{"formula": "BaAl2Si2", "sg": "Cmcm", "xc": "r²SCAN + spin-orbit coupling", "remark": "The undoped crystal's own electrons and holes change the coefficient by 10 μV/K or more up to 10²¹ per cm³ at 300 K, up to 10²¹ at 600 K and up to 10²¹ at 900 K, and the second set's often at heavier doping and lower temperature too. Those values, of which some even have their sign reversed, hang on the overlap, and on giving electrons and holes the same relaxation time. r2SCAN can close a real gap", "intrinsic electron or hole concentration at 300 K [cm⁻³]": 5.7e+20, "intrinsic electron or hole concentration at 600 K [cm⁻³]": 6e+20, "intrinsic electron or hole concentration at 900 K [cm⁻³]": 6.6e+20}
{"formula": "Ag2In2TeS3", "sg": "C2", "xc": "r²SCAN + spin-orbit coupling", "remark": "The undoped crystal's own electrons and holes change the coefficient by 10 μV/K or more up to 10¹⁹ per cm³ at 900 K, and the second set's often at heavier doping and lower temperature too. Those values hang on the gap, and on giving electrons and holes the same relaxation time. r2SCAN usually makes a gap too narrow. HSE06 gives these bands a gap of 1.29 eV", "intrinsic electron or hole concentration at 600 K [cm⁻³]": 1.4e+16, "intrinsic electron or hole concentration at 900 K [cm⁻³]": 3.8e+17}